amorphous In-Ga-Zn oxide (In:Ga:Zn = 2:1:2), O atom (neighbours Ga at 1.88 Å (which has 4 O), In at 2.06 Å (4 O), In at 2.23 Å (6 O); 1.68 Å from the defect) at an O vacancy (charge +2; the missing O was bonded to 1 In, 1 Ga and 1 Zn; nearest metals Ga at 1.9 Å, Zn at 2.0 Å, In at 2.6 Å, Ga at 3.3 Å and Ga at 3.3 Å) / r2SCAN with half a core hole (remark: such values missed their lab check; a learned potential made the glass; includes a lasting rearrangement of the glass) / shift of the onset of the O K-edge absorption (relative to the same atom without the defect) 0.02 eV / shift of the centroid of the O K-edge absorption (relative to the same atom without the defect) -0.03 eV
a-In-Zn-O (cation ratio In:Zn = 2:1), O atom (neighbours In at 2.08 Å (which has 6 O), In at 2.10 Å (5 O), In at 2.14 Å (5 O); 2.88 Å from the defect) at an O vacancy (charge 0; the missing O was bonded to 3 In; nearest metals In at 1.6 Å, In at 2.0 Å, In at 2.3 Å, In at 3.6 Å and In at 3.6 Å) / LAK with a full core hole on r2SCAN geometries (remark: such values missed their lab check; a learned potential made the glass; it may ionize in a larger cell) / shift of the onset of the O K-edge absorption (relative to the same atom without the defect) -0.15 eV / shift of the centroid of the O K-edge absorption (relative to the same atom without the defect) -0.09 eV
a-InGaZnO (In:Ga:Zn = 2:3:1), O atom (of a hydroxyl; neighbours Ga at 1.96 Å (which has 5 O), Ga at 2.09 Å (5 O), In at 2.19 Å (6 O); H at 0.989 Å; 0.99 Å from the defect) at interstitial H (charge +1; as a hydroxyl; nearest metals Ga at 2.6 Å, Ga at 2.6 Å, In at 2.7 Å, Zn at 2.8 Å and Ga at 2.8 Å) / r2SCAN with half a core hole (remark: such values missed their lab check; a learned potential made the glass; includes a lasting rearrangement of the glass) / shift of the onset of the O K-edge absorption (relative to the same atom without the defect) 2.11 eV / shift of the centroid of the O K-edge absorption (relative to the same atom without the defect) 1.68 eV
a-InGaZnO (In:Ga:Zn = 10:1:1), O atom (of a hydroxyl; neighbours In at 2.25 Å (which has 6 O), In at 2.27 Å (6 O), In at 2.28 Å (6 O); H at 0.983 Å; 0.98 Å from the defect) at interstitial H (charge +1; as a hydroxyl; nearest metals In at 2.8 Å, In at 2.9 Å, In at 2.9 Å, In at 3.0 Å and In at 3.0 Å) / r2SCAN with a full core hole (remark: such values missed their lab check; a learned potential made the glass; includes a lasting rearrangement of the glass) / shift of the onset of the O K-edge absorption (relative to the same atom without the defect) 1.64 eV / shift of the centroid of the O K-edge absorption (relative to the same atom without the defect) 1.17 eV
a-In-Zn-O (cation ratio In:Zn = 5:1), O atom (neighbours Zn at 1.97 Å (which has 4 O), In at 2.12 Å (6 O), In at 2.21 Å (6 O), In at 2.29 Å (3 O); 3.16 Å from the defect) at an O vacancy (charge 0; the missing O was bonded to 3 In; nearest metals In at 1.6 Å, In at 1.9 Å, In at 2.1 Å, In at 3.6 Å and In at 3.6 Å) / LAK with a full core hole on r2SCAN geometries (remark: such values missed their lab check; a learned potential made the glass) / shift of the onset of the O K-edge absorption (relative to the same atom without the defect) -0.22 eV / shift of the centroid of the O K-edge absorption (relative to the same atom without the defect) -0.09 eV
a-InGaZnO (In:Ga:Zn = 1:4:1), O atom (neighbours Ga at 1.90 Å (which has 4 O), Ga at 1.99 Å (5 O), In at 2.14 Å (6 O), In at 2.60 Å (5 O); 2.51 Å from the defect) at an O vacancy (charge 0; the missing O was bonded to 1 In and 2 Ga; nearest metals Ga at 1.3 Å, In at 1.9 Å, Ga at 2.0 Å, Zn at 3.3 Å and Ga at 3.4 Å) / r2SCAN with half a core hole (remark: such values missed their lab check; a learned potential made the glass) / shift of the onset of the O K-edge absorption (relative to the same atom without the defect) -0.69 eV / shift of the centroid of the O K-edge absorption (relative to the same atom without the defect) -0.22 eV
amorphous In-Ga oxide (In:Ga = 1:2), O atom (neighbours Ga at 1.84 Å (which has 4 O), Ga at 1.91 Å (4 O), Ga at 1.94 Å (3 O); 2.43 Å from the defect) at an O vacancy (charge 0; the missing O was bonded to 2 In and 1 Ga; nearest metals Ga at 1.4 Å, In at 2.1 Å, In at 2.5 Å, Ga at 2.9 Å and Ga at 3.3 Å) / r2SCAN with a full core hole (remark: such values missed their lab check; a learned potential made the glass) / shift of the onset of the O K-edge absorption (relative to the same atom without the defect) 0.35 eV / shift of the centroid of the O K-edge absorption (relative to the same atom without the defect) -0.18 eV
amorphous InGaZnO4 of low density (4.75 g/cm³), O atom (neighbours Ga at 1.80 Å (which has 4 O), Ga at 1.86 Å (4 O), Ga at 2.27 Å (4 O); 2.59 Å from the defect) at an O vacancy (charge 0; the missing O was bonded to 2 In and 1 Ga; nearest metals Ga at 1.4 Å, In at 2.0 Å, In at 2.0 Å, Ga at 3.1 Å and Zn at 3.1 Å) / r2SCAN with a full core hole (remark: such values missed their lab check; a learned potential made the glass) / shift of the onset of the O K-edge absorption (relative to the same atom without the defect) -1.38 eV / shift of the centroid of the O K-edge absorption (relative to the same atom without the defect) -0.36 eV
a-InGaZnO (In:Ga:Zn = 1:3:6), O atom (neighbours Zn at 1.85 Å (which has 3 O), Ga at 1.96 Å (5 O), Zn at 1.98 Å (4 O), Zn at 2.10 Å (4 O); 3.27 Å from the defect) at an O vacancy (charge 0; the missing O was bonded to 4 Zn; nearest metals Zn at 1.6 Å, Zn at 1.8 Å, Zn at 1.9 Å, Zn at 2.6 Å and Ga at 3.5 Å) / r2SCAN with half a core hole (remark: such values missed their lab check; a learned potential made the glass) / shift of the onset of the O K-edge absorption (relative to the same atom without the defect) -0.20 eV / shift of the centroid of the O K-edge absorption (relative to the same atom without the defect) 0.09 eV
amorphous Ga-Zn oxide (Ga:Zn = 2:1), O atom (neighbours Ga at 1.81 Å (which has 4 O), Zn at 1.90 Å (4 O), Zn at 1.90 Å (4 O); 3.13 Å from the defect) at an O vacancy (charge +2; the missing O was bonded to 2 Ga and 2 Zn; nearest metals Ga at 2.1 Å, Zn at 2.2 Å, Ga at 2.4 Å, Ga at 3.5 Å and Zn at 3.5 Å) / r2SCAN with a full core hole (remark: such values missed their lab check; a learned potential made the glass; includes a lasting rearrangement of the glass) / shift of the onset of the O K-edge absorption (relative to the same atom without the defect) -0.63 eV / shift of the centroid of the O K-edge absorption (relative to the same atom without the defect) 0.23 eV
a-In-Ga-O (cation ratio In:Ga = 2:1), O atom (neighbours Ga at 1.81 Å (which has 4 O), In at 2.05 Å (6 O), In at 2.08 Å (6 O); 3.52 Å from the defect) at an O vacancy (charge +2; the missing O was bonded to 2 In and 1 Ga; nearest metals Ga at 1.9 Å, In at 2.5 Å, In at 2.8 Å, In at 3.2 Å and In at 3.6 Å) / r2SCAN with half a core hole (remark: such values missed their lab check; a learned potential made the glass; includes a lasting rearrangement of the glass) / shift of the onset of the O K-edge absorption (relative to the same atom without the defect) -0.37 eV / shift of the centroid of the O K-edge absorption (relative to the same atom without the defect) 0.40 eV
amorphous In-Ga-Zn oxide (In:Ga:Zn = 3:2:1), O atom (neighbours In at 2.08 Å (which has 4 O), In at 2.10 Å (6 O), In at 2.11 Å (5 O), In at 2.23 Å (6 O); 2.82 Å from the defect) at an O vacancy (charge +2; the missing O was bonded to 4 In; nearest metals In at 2.4 Å, In at 2.6 Å, In at 2.6 Å, In at 2.7 Å and Ga at 3.8 Å) / r2SCAN with a full core hole (remark: such values missed their lab check; a learned potential made the glass) / shift of the onset of the O K-edge absorption (relative to the same atom without the defect) -0.06 eV / shift of the centroid of the O K-edge absorption (relative to the same atom without the defect) -0.01 eV
a-InGaZnO (In:Ga:Zn = 4:1:1), O atom (neighbours Zn at 1.91 Å (which has 4 O), In at 2.07 Å (5 O), In at 2.15 Å (4 O); 3.46 Å from the defect) at an O vacancy (charge 0; the missing O was bonded to 3 In and 1 Zn; nearest metals In at 1.9 Å, In at 2.2 Å, Zn at 2.5 Å, In at 2.6 Å and Ga at 3.2 Å) / r2SCAN with a full core hole (remark: such values missed their lab check; a learned potential made the glass) / shift of the onset of the O K-edge absorption (relative to the same atom without the defect) -0.82 eV / shift of the centroid of the O K-edge absorption (relative to the same atom without the defect) 0.31 eV
a-InGaZnO (In:Ga:Zn = 2:1:3), O atom (of a hydroxyl; neighbours Zn at 2.03 Å (which has 4 O), In at 2.16 Å (5 O), In at 2.41 Å (6 O); H at 1.019 Å; 1.02 Å from the defect) at interstitial H (charge +1; as a hydroxyl; nearest metals Zn at 2.4 Å, Zn at 2.4 Å, In at 2.7 Å, In at 2.8 Å and In at 2.8 Å) / r2SCAN with half a core hole (remark: such values missed their lab check; a learned potential made the glass) / shift of the onset of the O K-edge absorption (relative to the same atom without the defect) 1.63 eV / shift of the centroid of the O K-edge absorption (relative to the same atom without the defect) 1.77 eV
a-In-Ga-O (cation ratio In:Ga = 1:1), O atom (neighbours Ga at 1.86 Å (which has 5 O), In at 2.07 Å (4 O), In at 2.16 Å (5 O); 2.78 Å from the defect) at an O vacancy (charge 0; the missing O was bonded to 3 In and 1 Ga; nearest metals Ga at 1.6 Å, In at 2.1 Å, In at 2.3 Å, In at 2.6 Å and In at 3.2 Å) / r2SCAN with half a core hole (remark: such values missed their lab check; a learned potential made the glass) / shift of the onset of the O K-edge absorption (relative to the same atom without the defect) -0.13 eV / shift of the centroid of the O K-edge absorption (relative to the same atom without the defect) -0.16 eV
glassy Ga₂O₃, O atom (of a hydroxyl; neighbours Ga at 1.86 Å (which has 4 O), Ga at 1.95 Å (5 O); H at 1.009 Å; 1.01 Å from the defect) at interstitial H (charge +1; as a hydroxyl; nearest metals Ga at 2.4 Å, Ga at 2.4 Å, Ga at 2.6 Å, Ga at 2.7 Å and Ga at 3.4 Å) / LAK with a full core hole on r2SCAN geometries (remark: such values missed their lab check; a learned potential made the glass) / shift of the onset of the O K-edge absorption (relative to the same atom without the defect) 2.92 eV / shift of the centroid of the O K-edge absorption (relative to the same atom without the defect) 1.32 eV
a-Ga-Zn-O (cation ratio Ga:Zn = 1:1), O atom (neighbours Ga at 1.82 Å (which has 4 O), Ga at 1.93 Å (5 O), Zn at 2.01 Å (4 O); 1.91 Å from the defect) at an O vacancy (charge +2; the missing O was bonded to 2 Ga and 1 Zn; nearest metals Zn at 2.1 Å, Ga at 2.1 Å, Ga at 2.5 Å, Ga at 3.1 Å and Ga at 3.7 Å) / r2SCAN with half a core hole (remark: such values missed their lab check; a learned potential made the glass; includes a lasting rearrangement of the glass) / shift of the onset of the O K-edge absorption (relative to the same atom without the defect) -0.14 eV / shift of the centroid of the O K-edge absorption (relative to the same atom without the defect) 0.06 eV
amorphous In-Zn oxide (In:Zn = 1:5), O atom (of a hydroxyl; neighbours Zn at 1.97 Å (which has 5 O), Zn at 2.03 Å (5 O), Zn at 2.10 Å (5 O); H at 0.969 Å; 0.97 Å from the defect) at interstitial H (charge +1; as a hydroxyl; nearest metals Zn at 2.4 Å, Zn at 2.5 Å, Zn at 2.6 Å, Zn at 2.6 Å and Zn at 2.7 Å) / r2SCAN with a full core hole (remark: such values missed their lab check; a learned potential made the glass; includes a lasting rearrangement of the glass) / shift of the onset of the O K-edge absorption (relative to the same atom without the defect) 1.28 eV / shift of the centroid of the O K-edge absorption (relative to the same atom without the defect) 1.27 eV
amorphous In-Ga-Zn oxide (In:Ga:Zn = 3:1:2), O atom (neighbours Ga at 1.83 Å (which has 4 O), In at 2.11 Å (5 O), Zn at 2.18 Å (4 O), In at 2.33 Å (6 O); 1.65 Å from the defect) at an O vacancy (charge +2; the missing O was bonded to 1 In, 2 Ga and 1 Zn; nearest metals Zn at 2.2 Å, Ga at 2.3 Å, Ga at 2.4 Å, In at 2.5 Å and Zn at 3.4 Å) / r2SCAN with a full core hole (remark: such values missed their lab check; a learned potential made the glass) / shift of the onset of the O K-edge absorption (relative to the same atom without the defect) 0.34 eV / shift of the centroid of the O K-edge absorption (relative to the same atom without the defect) -0.19 eV
a-In-Zn-O (cation ratio In:Zn = 1:2), O atom (of a hydroxyl; neighbours Zn at 2.04 Å (which has 4 O), In at 2.17 Å (6 O), In at 2.24 Å (5 O); H at 0.979 Å; 0.98 Å from the defect) at interstitial H (charge +1; as a hydroxyl; nearest metals Zn at 2.5 Å, In at 2.5 Å, In at 2.7 Å, In at 2.7 Å and In at 2.8 Å) / r2SCAN with a full core hole (remark: such values missed their lab check; a learned potential made the glass) / shift of the onset of the O K-edge absorption (relative to the same atom without the defect) 2.10 eV / shift of the centroid of the O K-edge absorption (relative to the same atom without the defect) 1.06 eV
amorphous In-Ga-Zn oxide (In:Ga:Zn = 5:1:6), O atom (neighbours Zn at 1.90 Å (which has 3 O), Zn at 1.91 Å (3 O), Zn at 1.98 Å (5 O), In at 2.23 Å (5 O); 3.08 Å from the defect) at an O vacancy (charge +2; the missing O was bonded to 4 Zn; nearest metals Zn at 2.5 Å, Zn at 2.6 Å, Zn at 2.6 Å, Zn at 2.9 Å and Zn at 3.0 Å) / r2SCAN with a full core hole (remark: such values missed their lab check; a learned potential made the glass) / shift of the onset of the O K-edge absorption (relative to the same atom without the defect) 0.11 eV / shift of the centroid of the O K-edge absorption (relative to the same atom without the defect) 0.13 eV
amorphous In-Ga oxide (In:Ga = 1:5), O atom (of a hydroxyl; neighbours Ga at 2.19 Å (which has 6 O), In at 2.25 Å (5 O), In at 2.31 Å (6 O); H at 0.971 Å; 0.97 Å from the defect) at interstitial H (charge +1; as a hydroxyl; nearest metals Ga at 2.5 Å, In at 2.6 Å, Ga at 2.6 Å, In at 2.6 Å and Ga at 2.7 Å) / r2SCAN with a full core hole (remark: such values missed their lab check; a learned potential made the glass) / shift of the onset of the O K-edge absorption (relative to the same atom without the defect) 1.92 eV / shift of the centroid of the O K-edge absorption (relative to the same atom without the defect) 0.69 eV
a-InGaZnO (In:Ga:Zn = 2:1:1), O atom (of a hydroxyl; neighbours Ga at 1.87 Å (which has 4 O), In at 2.17 Å (6 O); H at 0.983 Å; 0.98 Å from the defect) at interstitial H (charge +1; as a hydroxyl; nearest metals Ga at 2.3 Å, In at 2.6 Å, In at 2.8 Å, Ga at 3.1 Å and In at 3.2 Å) / r2SCAN with half a core hole (remark: such values missed their lab check; a learned potential made the glass; includes a lasting rearrangement of the glass) / shift of the onset of the O K-edge absorption (relative to the same atom without the defect) 2.84 eV / shift of the centroid of the O K-edge absorption (relative to the same atom without the defect) 1.68 eV
a-Ga-Zn-O (cation ratio Ga:Zn = 5:1), O atom (neighbours Ga at 1.81 Å (which has 4 O), Ga at 1.83 Å (4 O), Zn at 2.08 Å (5 O); 2.68 Å from the defect) at an O vacancy (charge 0; the missing O was bonded to 3 Ga; nearest metals Ga at 1.6 Å, Ga at 1.7 Å, Ga at 2.3 Å, Ga at 3.2 Å and Ga at 3.3 Å) / r2SCAN with half a core hole (remark: such values missed their lab check; a learned potential made the glass; includes a lasting rearrangement of the glass) / shift of the onset of the O K-edge absorption (relative to the same atom without the defect) -0.69 eV / shift of the centroid of the O K-edge absorption (relative to the same atom without the defect) 0.18 eV
a-In-Zn-O (cation ratio In:Zn = 1:3), O atom (neighbours Zn at 1.94 Å (which has 4 O), Zn at 2.00 Å (3 O), Zn at 2.00 Å (4 O), Zn at 2.13 Å (4 O); 2.59 Å from the defect) at an O vacancy (charge 0; the missing O was bonded to 4 Zn; nearest metals Zn at 1.6 Å, Zn at 1.8 Å, Zn at 1.9 Å, Zn at 2.1 Å and Zn at 3.5 Å) / r2SCAN with half a core hole (remark: such values missed their lab check; a learned potential made the glass) / shift of the onset of the O K-edge absorption (relative to the same atom without the defect) 0.10 eV / shift of the centroid of the O K-edge absorption (relative to the same atom without the defect) 0.04 eV
a-In-Zn-O (cation ratio In:Zn = 1:1), O atom (neighbours Zn at 1.96 Å (which has 4 O), In at 2.11 Å (5 O), In at 2.17 Å (4 O), In at 2.37 Å (6 O); 2.52 Å from the defect) at an O vacancy (charge +2; the missing O was bonded to 4 In; nearest metals In at 2.2 Å, In at 2.3 Å, In at 2.4 Å, In at 2.8 Å and Zn at 3.2 Å) / r2SCAN with a full core hole (remark: such values missed their lab check; a learned potential made the glass) / shift of the onset of the O K-edge absorption (relative to the same atom without the defect) 0.66 eV / shift of the centroid of the O K-edge absorption (relative to the same atom without the defect) -0.41 eV
amorphous In-Ga-Zn oxide (In:Ga:Zn = 1:1:2), O atom (neighbours Ga at 1.83 Å (which has 4 O), Ga at 1.85 Å (4 O), Zn at 2.14 Å (4 O); 3.19 Å from the defect) at an O vacancy (charge 0; the missing O was bonded to 1 In and 2 Zn; nearest metals Zn at 1.9 Å, Zn at 2.0 Å, Ga at 2.7 Å, In at 2.7 Å and Zn at 3.5 Å) / r2SCAN with half a core hole (remark: such values missed their lab check; a learned potential made the glass) / shift of the onset of the O K-edge absorption (relative to the same atom without the defect) 0.39 eV / shift of the centroid of the O K-edge absorption (relative to the same atom without the defect) 0.22 eV
a-InGaZnO (In:Ga:Zn = 1:3:2), O atom (neighbours Ga at 1.85 Å (which has 4 O), Ga at 1.89 Å (4 O), Ga at 1.98 Å (5 O), In at 2.49 Å (6 O); 2.43 Å from the defect) at an O vacancy (charge +2; the missing O was bonded to 1 In, 2 Ga and 1 Zn; nearest metals In at 2.0 Å, Ga at 2.3 Å, Zn at 2.4 Å, Ga at 2.4 Å and In at 2.7 Å) / r2SCAN with a full core hole (remark: such values missed their lab check; a learned potential made the glass; includes a lasting rearrangement of the glass) / shift of the onset of the O K-edge absorption (relative to the same atom without the defect) 0.39 eV / shift of the centroid of the O K-edge absorption (relative to the same atom without the defect) -0.46 eV